Compound  Space group  Case  Method  Remark  me* [m₀]
O4SiZr  Pmn21  -  r2SCAN  doubtful  0.93
SnSiS4  P3m1  -  PBE  -  0.46
K3O8Ta  I-42m  -1.6% biaxial strain in the (001) plane  PBEsol  -  1.53
monoclinic InGaO3  C2/m  +3% biaxial strain in the (001) plane  PBEsol  -  0.20